Computed values

Within HISS, a Si dangling bond (backed by three O) with added F near the interface of SiO2 on Si0.5Ge0.5(001) strained to Si (z = 3.2 Å into amorphous SiO₂, with z = 0 at interface 2) (remark: one site in one model; the site was built around H, so may be tight; a lower structure may be missing; not checked against measurements) is found to have an E_pass (vs. F₂ molecules, E_F at Si₀.₅Ge₀.₅ midgap, exothermic if negative) of -6.46 eV and a passivation ΔE (exothermic negative) for reaction with HF giving off 1/2 H₂, Fermi level at gap center of Si₀.₅Ge₀.₅ of -3.42 eV.